Calculated properties

Li2SiS3 [Cmc21] by r²SCAN => work of adhesion to Ag(001) by r2SCAN 0.25 J/m², energy of the interface with Ag(001) by r2SCAN 1.03 J/m², wetting ratio with Ag(001) by r2SCAN 0.13